With HSE06, we obtain for Mg3MnN3 (Cmcm) a calculated widest gap in the density of states around E_F of 1.704 eV, a calculated ε(lowest unoccupied) − ε(highest occupied) of 1.704 eV and a maximum spin magnetic moment on a single atom of 1.844 Bohr magnetons.